optB88-vdW//rev-vdW-DF2 run on surface reaction CH2C(O)CHC(C)O* + O* ⟶ CH2C(O)CC(C)O* + OH* on the Mo(321) slab (remark: not checked against measurements) finished: reaction energy (each species adsorbed separately) = 0.90 eV
optB88-vdW//rev-vdW-DF2 run on the reaction CH2C(CH)CH2* → CH2C(C)CH2* + H* on Ru(0001) (remark: not checked against measurements) finished: reaction energy (each species adsorbed separately) = -0.29 eV
r2SCAN+rVV10 run on TiN(100) (clean surface), reaction MoF6 → MoF6* (between the inhibitors) at a full inhibitor layer of aniline (bound by aniline → C6H6N* + ½ H2; 4.5 per nm²), less one molecule per cell,, lateral cell area: 1.78 nm² (remark: not checked against measurements) finished: reaction energy (from the separated reactants to the adsorbed products) = -4.78 eV
r2SCAN+rVV10 run on otherwise uncovered Si(001)-2×1 surface, one Ge atom buried just below the reacting site, reaction SiH2* → SiH* + H* (decomposition of an adsorbed fragment; the group's H moves to a surface Si atom that is bonded to its site) bridging neighbouring atoms of two dimers in one row (Si and Si), 2.36 nm² slab cell (remark: not checked against measurements; a state with two lone dangling bonds may have a lower, spin-polarized form) finished: reaction energy = 0.28 eV
rev-vdW-DF2//r2SCAN+rVV10 run on amorphous SiO2 film surface with an areal OH density of 4.1/nm², reaction O-H* + Hf(NEtMe)4 → O-Hf(NEtMe)3* + HNEtMe (Hf(NEtMe)4 = tetrakis(ethylmethylamido)hafnium) at a full inhibitor layer of (dimethylamino)trimethylsilane (bound by SiMe3(NMe2) + H* → SiC3H9* + C2H7N; 2.8 per nm²), lateral cell area: 1.45 nm² (remark: not checked against measurements; one patch of a glass that a learned potential made; the slab has a lower form) finished: reaction energy (from the separated reactants to the adsorbed products) = 1.07 eV
rev-vdW-DF2 run on surface reaction C2H5* + O* ⟶ C2H4* + OH* on the Ir(211) slab (remark: not checked against measurements) finished: reaction energy (each species adsorbed separately) = -0.42 eV
r2SCAN+rVV10//rev-vdW-DF2 run on SiH3SiH(a) → SiH3(a) + SiH(a) at the Si-terminated Mo3Si(110) surface (remark: not checked against measurements; an adsorbate has partly split) finished: reaction energy (each species adsorbed separately) = -0.20 eV
rev-vdW-DF2 run on SiCl2I2(ads) → SiCl2I(ads) + I(ads) on NiSi(111) with mixed Ni/Si termination (remark: not checked against measurements) finished: reaction energy (each species adsorbed separately) = -1.78 eV
optB88-vdW//rev-vdW-DF2 run on cyclo[CH2CH2CH2CH2CH2CH2CH2CH2]* → cyclo[CH2CH2CH2CH2CH2CH2CH2CH]* + H* on Rh(211) (remark: not checked against measurements) finished: reaction energy (each species adsorbed separately) = -0.12 eV
r2SCAN+rVV10 run on bare W(110), reaction Hf(MeCp)2Me(OMe) → Hf(MeCp)2(OMe)* + Me* (Hf(MeCp)2Me(OMe) = methoxo(methyl)bis(methylcyclopentadienyl)hafnium) at a full inhibitor layer of (dimethylamino)trimethylsilane (bound by SiMe3(NMe2) → SiC5H14N* + ½ H2; 2.0 per nm²), 1.48 nm² cell (remark: not checked against measurements; a product has no bond to the surface, and might desorb; the inhibitors move aside, over an unknown barrier) finished: reaction energy (from the separated reactants to the adsorbed products) = -0.16 eV